ordered W2Al0.75Ga0.25 (Immm) was studied in PBEsol, where its V/N equals 15.3 A^3/atom.
In the lab, CuGaSSe (I-42d) shows an optical gap of 1.92 eV (temperature not clearly stated, probably 77 K, absorption). Within r2SCAN+D4, CuGaSSe (I212121) is found to have a calculated energy band gap of 0.97 eV.
Within HSE06+BSE, K3ClBr2 (P-3m1) is found to have a ground-state direct-exciton binding energy of 1.122 eV, an E_opt (first bright exciton) of 4.495 eV and a refractive index at 589 nm including excitonic effects of 1.754.
Within optB88-vdW, LaNb2Ir2 (Fmmm) is found to have a V/N of 21.5 A^3/atom.
Within HSE06, CaZn3O4 (Amm2) is found to have a calculated energy band gap of 2.84 eV.
NaYSeTe (I212121) was studied in PBEsol, where its density equals 4.218 g/cm3, its mean distance to the closest neighbouring atom equals 2.798 Å, its lattice parameter a equals 7.518 Å, its cell length b equals 7.545 Å, its unit-cell parameter c equals 8.842 Å and its mean Y-site bond distance (CN = 4) equals 2.826 Å.
Sn2PbSi5 (P-42m) (uniaxially strained by -2.25% along [001], zero transverse strain) was studied in GFN1-xTB (tight binding), where its wavenumber of the lowest-lying optical phonon at the Brillouin zone centre (negative if imaginary) equals 11.81 cm^-1.
Within PBEsol, LaTiIr2Ga (I-4m2) is found to have a room-temperature resistivity of 65.9 uOhm cm.
Within PBEsol, Ba2GaVO6 (Fm-3m) is found to have an isotropic shear modulus μ (Hill approximation) of 95.58 GPa, a Hill-averaged Young's modulus of 241.2 GPa, a single-crystal elastic constant C11 of 256.2 GPa, a single-crystal elastic constant C12 of 125.0 GPa and a single-crystal elastic constant C44 of 123.0 GPa.
V2TiWS8 (Pmm2) was studied in PBEsol, where its magnetic moment per atom equals 0.11 μ_B/atom.
Zr2TiCo6Sn3 (Immm) was studied in BEEF-vdW, where its density of states N(E) averaged over approximately EF ± 0.4 eV equals 0.386 states/eV per atom, its spin polarization near the Fermi level equals 30.78 %, its maximum atom-resolved spin moment equals 1.097 μ_B and its formation energy referenced to the Fm-3m phases of ZrCo2Sn and TiCo2Sn equals 6.906 meV per atom.
Cu2CaSiSe4 (I-42m) was studied in LC-ωPBE, where its wavenumber of the lowest-lying optical phonon at the Brillouin zone centre (negative if imaginary) equals 42.42 cm^-1.